{"formula": "ZrBaN2O8", "sg": "P-3m1", "xc": "HSE06", "heat of formation [eV/atom]": -1.29}
{"formula": "Ir6Zn3ZrAl2", "sg": "Immm", "case": "+1.5% biaxial strain in the (100) plane", "xc": "PBEsol", "average volume per atom [Å3/atom]": 14.3}